We ran RPBE//r2SCAN+rVV10 on the reaction Al(CF3COO)2* + CF3COOH(g) → Al(CF3COO)3* + H* (on O) at a top Al atom (originally bonded to 3 O) on Al$_{2}$O$_{3}$(0001) (α phase, bare surface) (A = 1.37 nm² per surface cell) (remark: not checked against measurements; a state may be metastable) and found that its ΔE of ligand uptake is -0.92 eV. We ran PBE0-D3(BJ) on gaseous Ti(OH) (remark: a ground state's spin is unsure) and found that its Ti-O bond length (central atom to ligand) is 1.833 Å, its central Ti atomic charge from intrinsic atomic orbitals is 0.50 e and its q(Ti) of the central atom from Bader analysis is 0.70 e. When SiHOH* dissociation into OH* and SiH* on W(110) is calculated with rev-vdW-DF2 (remark: not checked against measurements), the reaction energy E$_{rxn}$, non-interacting separate adsorbates is -0.23 eV. When Os_Al at the ISF on the (111) plane in Al (Fm-3m, cubic) is calculated with r2SCAN (VASP) (remark: this method missed its lab check; the reference site may not be converged; no larger than its uncertainty), the change in fault energy per 1% of sites, estimated for a dilute random solid solution is 6.6 mJ/m². We ran PBEsol on randomly distributed substitutional Cu on Al sites in intermetallic RhAl (Pm-3m, cubic) (Al-site fraction 6%, overall site fraction 2.8/100) and found that its density is 8.37 g/cm³ and its volumetric strain with respect to the ideal crystal with an equal number of sites (error bar of at least 0.5 percentage points) is -0.2 %. When Mo substituting for Al in gallium aluminum phosphide (GaAl$_{3}$P$_{4}$) (P-43m, cubic) (atomically ordered alloy, each species in equilibrium with its pure elemental phase) is calculated with r2SCAN with HSE06 band edges (remark: not checked against measurements), the ΔH$_{f}$ (E$_{F}$ = E$_{VBM}$ + E$_{g}$/2) is 2.79 eV and the stable charge state q at midgap E$_{F}$ is 1 e. We ran HSE06 on wurtzite Al$_{0.75}$Sc$_{0.25}$N in which Mg replaces 2.08% of the cations and O replaces 2.08% of the anions (fully relaxed Al$_{35}$Sc$_{12}$MgN$_{47}$O supercell, one special quasi-random structure) and found that its basal-plane static dielectric constant at fixed strain is 8.89 and its low-frequency dielectric constant for E ∥ c, clamped cell is 11.91. We ran RPBE//rev-vdW-DF2 on CH$_{3}$C(O)$_{2}$CHC(CH$_{3}$)O* dissociation into CH$_{3}$C(CH)O* and CH$_{3}$C(O)O* on Ni(111) (remark: not checked against measurements) and found that its reaction energy E$_{rxn}$, non-interacting separate adsorbates is -1.84 eV. We ran optB88-vdW//rev-vdW-DF2 on SiH$_{2}$I(ads) → SiH$_{2}$(ads) + I(ads) on the Cu(111) surface (remark: not checked against measurements) and found that its reaction energy E$_{rxn}$, non-interacting separate adsorbates is -0.14 eV. When layered hexagonal (held flat) Al0.83Sc0.17N with compensating vacancies on 2.08% of the cation sites and compensating vacancies on 2.08% of the N sites (fully relaxed Al$_{39}$Sc$_{8}$N$_{47}$ supercell, one special quasi-random structure) is calculated with HSE06 on r2SCAN+rVV10 geometries (remark: this method missed its lab check), the computed E$_{gap}$ (counting any defect levels) is 2.24 eV. We ran r2SCAN on Bi at the Cu/TaN coincidence phase boundary, (111) plane of Cu against the Ta-terminated (0001) plane of WC-type TaN (one solute atom per 0.66 nm², with TaN strained -0.6% and -0.6% to fit a 4:3 surface-cell match at 30° rotation) (remark: not checked against measurements; an idealized interface, with no sites tried inside the TaN; the host has moments that may be an artifact; the conductor would break within itself first) and found that its surface segregation energy, substitutional solute in bulk Cu to the TaN fracture surface, negative if bound is -3.95 eV. When the reaction Ru(dmbd)* → Ru(CH3C(CH2)C(CH2)CH2)* + H* on Ru(10-15) (dmbd: 2,3-dimethylbutadiene) is calculated with rev-vdW-DF2 (remark: this method missed its lab check; the barrier may be too low, as DFT didn't follow the whole path), the intrinsic activation energy of the surface step, from the adsorbed reactant is 0.38 eV. When wurtzite Zn$_{0.67}$Mg$_{0.33}$O with 8.33% of the anions replaced by Se (fully relaxed Zn$_{32}$Mg$_{16}$O$_{44}$Se$_{4}$ supercell, one special quasi-random structure) is calculated with PBEsol (remark: not checked against measurements), the kt2 (electromechanical coupling) is 10.0 %. We ran ωB97M(2)//PBE0-D3(BJ) on the gas-phase reaction SiMe(OMe)3 + H2O → SiMe(OH)(OMe)2 + MeOH (remark: not checked against measurements; the barrier from the reactants' complex may be much higher) and found that its ΔH‡ (298 K), one step, relative to separated reactants is 96.5 kJ/mol. When the reaction MoCl5 → MoCl4* + Cl* at a full inhibitor layer of butanethiol (bound by BuSH + OH* → C4H9S* + H2O; 3.3 per nm²) on a-HfO$_{2}$ (6.7 OH/nm²) (slab cell with a surface area of 1.19 nm²) is calculated with r2SCAN+rVV10 (remark: not checked against measurements; from a constrained structure, not a true saddle; one patch of a glass that a learned potential made), the ΔE$_{TS}$ (vs. separated reactants) is -0.32 eV, the barrier height measured from the adsorbed state is 1.31 eV and the change in transition-state energy due to the inhibitor (inhibited − uninhibited, most favorable site on each) is 2.26 eV. We ran CCSD(T)//ωB97X-D3(BJ) on gaseous RuH(CO) (name: carbonylhydridoruthenium) (remark: not checked against measurements; a ground state's spin is unsure) and found that its adiabatic electron affinity (EA_a) is 1.12 eV and its anion vertical detachment energy is 1.96 eV. When an O atom (bonded to 1 In, 1 Ga and 1 Zn; 3.94 Å from the defect) at an O vacancy holding two H (charge 0; as one H on metal and a hydroxyl; the missing O was bonded to 3 In; nearest metals In at 2.0 Å, In at 2.1 Å, In at 2.3 Å, Zn at 3.0 Å and Zn at 3.2 Å) in amorphous InGaZnO4 is calculated with r2SCAN (remark: not checked against measurements; a learned potential made the glass; it may ionize in a larger cell; includes a lasting rearrangement of the glass; with the core hole its sign may differ), the initial-state contribution to the O 1s binding energy shift from the average over O atoms in the defect-free film is -0.43 eV and the ΔE$_{B}$(O 1s, initial state) with respect to the same site in the defect-free cell is -0.24 eV. When gaseous Hf(MeCp)2 (name: bis(methylcyclopentadienyl)hafnium) is calculated with ωB97M-V//ωB97X-D3(BJ) (remark: not checked against measurements; more diffuse functions might bind the anion more), the anion vertical detachment energy is 0.06 eV. We ran r2SCAN+rVV10 on a surface Ti atom (bonded to 5 N, and to Cl of the adsorbate; 0.1 Å below the adsorbate-free surface's top heavy atom) beside intact adsorbed AlMe2Cl on bare (100) face of TiN (surface coverage 0.86 nm⁻²) and found that its minimum bond distance r$_{min}$(Ti–N) is 2.05 Å, its largest bond length d(Ti–N) is 2.21 Å and its distance from surface Ti to the bonded Cl atom of the adsorbate is 2.63 Å. We ran LAK on r2SCAN geometries on an O atom (bonded to 2 In, 1 Ga and 1 Zn at 2.04 to 2.11 Å) in amorphous oxide with a metal composition of In:Ga:Zn = 2:1:1 (pristine, quenched model 3) (remark: such values missed their lab check; a learned potential made the glass) and found that its ¹⁷O quadrupole coupling C_Q (eQV_zz/h) is 2.97 MHz. When SF$_{3}$⁺ formation from gas-phase SF$_{4}$ (e⁻ + SF$_{4}$ → SF$_{3}$⁺ + F + 2e⁻) is calculated with PBE0-D3(BJ)//ωB97X-D3(BJ) (remark: not checked against measurements), the thermochemical onset at 0 K is 12.33 eV. When the gas-phase dissociation Ge(allyl)Cl3⁻ → GeCl3 + allyl⁻ is calculated with ωB97M-V//ωB97X-D3(BJ) (remark: not checked against measurements), the 0 K dissociation energy is 3.55 eV. When a Zn atom (bonded to 4 O; 3.39 Å from the defect) at an O vacancy holding two H (charge +2; as one H on metal and a hydroxyl; the missing O was bonded to 1 In and 3 Zn; nearest metals Zn at 2.0 Å, Zn at 2.3 Å, Zn at 2.4 Å, In at 2.4 Å and Zn at 3.2 Å) in a-InZnO (In:Zn = 1:3) is calculated with r2SCAN (remark: such values missed their lab check; a learned potential made the glass), the ⁶⁷Zn quadrupole coupling constant (C_Q) is 39.1 MHz and the quadrupolar asymmetry is 0.26. We ran r2SCAN + a Boltzmann size-effect model on intermetallic LiIr (P-6m2, hexagonal) ((0001) single crystal, transport along [11-20], fully diffuse surface scattering (p = 0)) (remark: not checked against measurements; its bulk resistivity comes from a calculation that missed its lab check) and found that its film resistivity ρ at t = 5 nm, T = 295 K is 6.89 μΩ cm, its film resistivity ρ at t = 10 nm, T = 295 K is 6.64 μΩ cm and its film resistivity ρ at t = 20 nm, T = 295 K is 6.51 μΩ cm. When polar Pca2₁ Hf$_{0.5}$Zr$_{0.5}$O$_{2}$ containing Sc on 12.5% of cation sites together with compensating O-site vacancies on 3.12% of O sites ((111) film, biaxial strain ε = 0%, one quasi-random cation arrangement in a Hf$_{14}$Zr$_{14}$Sc$_{4}$O$_{62}$ cell) is calculated with r2SCAN (remark: not checked against measurements), the computed E$_{gap}$ (counting any defect levels) is 4.11 eV. We ran rev-vdW-DF2 on CO adsorbed on Mo(321) precovered with 10.8 N per nm² (1.11 nm² cell) (remark: the surface itself rearranges; the layer rearranges into a lower form than its reference; the search may have missed a lower arrangement of the layer) and found that its shortest C–Mo bond length between adsorbate and surface is 2.02 Å and its d_C–O of the adsorbed species is 1.17 Å. When SiGe (F-43m) with Sb on 3.7% of the Si sites (8.7×10²⁰ cm⁻³) (ordered alloy, periodic array of neutral dopants, at the undoped r2SCAN lattice, no spin-orbit coupling) is calculated with TASK on r2SCAN geometries (remark: not checked against measurements), the ε$_{F}$ − ε$_{c}$ for rigid undoped-host bands at matched electron concentration is 0.265 eV and the electronic density of states at E$_{F}$ from the undoped band structure, rigidly filled with the same number of conduction electrons is 5e+21 per eV per cm³. When a C atom (bonded to 3 H and C; one of 3 alike) of intact adsorbed AlEt3 on amorphous Si$_{3}$N$_{4}$ with areal densities of 4.3 × 10¹⁴ NH$_{2}$/cm² and 4.3 × 10¹⁴ NH/cm² (surface coverage 0.86 nm⁻²) is calculated with r2SCAN ΔSCF on r2SCAN+rVV10 geometries (remark: not checked against measurements; one small patch, and a learned potential made the glass; the surface is metastable, as it has a lower form), the ΔE$_{B}$(C 1s) relative to C bound to 3 H and C in the free Al(C2H5)3 molecule is -2.21 eV, the initial-state part of the C 1s shift (relative to C bonded to 3 H and C in gaseous AlEt3) is -1.13 eV and the final-state (screening) part of the C 1s shift (relative to C bonded to 3 H and C in gaseous AlEt3) is -1.08 eV. When Al substituting for Si in zinc-blende GeSi (modeled as ordered, charge state q = -1, no phonon scattering by electrons or holes) is calculated with HSE06 (partly with r2SCAN force constants) + T-matrix and Boltzmann transport (remark: the same calculation in r2SCAN missed its lab check on dopants that give free carriers; the change in the bonds probably reaches beyond the atoms calculated; the real, disordered material conducts heat much less well), the lattice thermal conductivity (LTC) with 1 × 10^17 defects/cm^3 at T = 300 K is 133 W/mK, the κ$_{L}$ at 300 K with 1 × 10¹⁸ defects/cm³ is 132 W/mK, the lattice thermal conductivity at 300 K for a defect concentration of 1 × 10¹⁹ cm⁻³ is 127 W/mK, the κ$_{latt}$(300 K) at a defect concentration of 1×10²⁰ cm⁻³ is 99.2 W/mK and the k$_{L}$ (300 K, defect conc. 1e21 cm⁻³) is 49.5 W/mK. When an O atom (bonded to 1 In and 2 Ga; 2.75 Å from the defect) at an O vacancy holding one H (charge +1; as H on metal; the missing O was bonded to 2 In and 1 Ga; nearest metals Ga at 1.9 Å, In at 2.2 Å, In at 2.4 Å, Ga at 3.0 Å and Ga at 3.4 Å) in a-InGaO (In:Ga = 1:2) is calculated with HSE06 on r2SCAN geometries (remark: such values missed their lab check; a learned potential made the glass), the ¹⁷O quadrupole coupling C_Q (eQV_zz/h) is 6.52 MHz. We ran HSE06 on CO on Te's site in free-standing monolayer 2H-MoTe2 and found that its most stable charge state for E$_{F}$ at midgap is 0.00 e, its upper end of the range of stable charges is 0.00 e and its lower end of the range of stable charges is -1 e. When the reaction HF(g) → HF(surface, split or whole) on hydroxylated monoclinic ZrO$_{2}$ (-111) surface with 4.5 bridging OH/nm², after uptake of 3.0 HF/nm² (A = 1.33 nm² per surface cell) is calculated with RPBE//r2SCAN+rVV10 (remark: not checked against measurements; a rebuilt layer, which a real surface needn't reach), the mean ΔE$_{rxn}$ from zero up to this coverage is -1.24 eV and the average reaction energy from 1.5 per nm² to this coverage is -1.14 eV.